DFT results

- VMo3B4 (Cmc21), Cmc21 order with 40% unlike pairs: DFT-LDA (remark: doubtful: it includes the strain energy of another functional's geometry) energy relative to the Pm ordering 3.554 meV atom⁻¹
- Na2MgZrSeS3 (C2/m, no. 12), C2/m chemical order, 50% hetero-pairs: BEEF-vdW (remark: doubtful: it includes the strain energy of another functional's geometry) energy relative to the Pm ordering -3.770 meV atom⁻¹
- RbCrSnSe4 (P1), P1 order with 56% unlike pairs: PBE0 (remark: doubtful: it includes the strain energy of another functional's geometry) energy relative to the Pm ordering -10.82 meV atom⁻¹
- Fe2S3N (Cc, no. 9): RPA@PBEsol (remark: doubtful: it includes the strain energy of another functional's geometry) energy relative to the Pm ordering -33.26 meV atom⁻¹
- InAl2GaP3Sb (Ima2, no. 46): PBEsol+D3(BJ) (remark: doubtful: it includes the strain energy of another functional's geometry) energy relative to the Pm ordering -4.554 meV atom⁻¹
- In3GaAl2Sb6 (Cm, no. 8), Cm chemical order, 50% hetero-pairs: GGA-PBEsol energy relative to the Pm ordering 0.134 meV atom⁻¹
- SrCa3SiGe (P1, no. 1): GGA-PBEsol energy relative to the Pm ordering -0.229 meV atom⁻¹
- V2Se3SH2 (R3m, no. 160): RPA@r2SCAN energy relative to the Pm ordering -11.22 meV atom⁻¹
- Rb2K2Ag2AsP (P1), P1 order with 67% unlike pairs: r2SCAN meta-GGA energy relative to the Pm ordering 0.176 meV atom⁻¹
- Na2Sb2SeS3 (R-3m, no. 166): GGA-PBEsol (remark: doubtful: the cell's symmetry or starting geometry may have kept it from a lower structure) energy relative to the Pm ordering 4.438 meV atom⁻¹
- Hg4Se3S (Cm): DFT-LDA (remark: doubtful: it includes the strain energy of another functional's geometry) energy relative to the Pm ordering 0.428 meV atom⁻¹
- NbPtAg3Pd (P1): r2SCAN-L (remark: doubtful: it includes the strain energy of another functional's geometry) energy relative to the Pm ordering -0.662 meV atom⁻¹
- Al3GaGe4Se4 (C2/m, no. 12): HSE06+D3 energy relative to the Pm ordering -0.778 meV atom⁻¹
- InAu2Sb (P-1): TM (remark: doubtful: it includes the strain energy of another functional's geometry) energy relative to the Pm ordering 2.508 meV atom⁻¹
- Ba2Zn2Se3S (P1, no. 1): PBEsol+D3(BJ) (remark: doubtful: it includes the strain energy of another functional's geometry) energy relative to the Pm ordering 1.972 meV atom⁻¹
- In4N3P (Cc, no. 9): GFN1-xTB (tight binding) energy relative to the Pm ordering 0.931 meV atom⁻¹